Calculated properties

| Formula | System | Theory | Remark | IR intensity per cell with the field normal to the surface [km/mol] |
|---|---|---|---|---|
| clean Si(111)-2×2 with adatoms | band of the wag of PH2 bonded to Si (one mode per cell) at the reacting site after the step PH3(g) → PH2* + H* (at an adatom and the nearest rest atom (bare Si and bare Si)), 1.5 nm² cell | rev-vdW-DF2 | not checked against measurements; the product may have lower forms | 0.2 |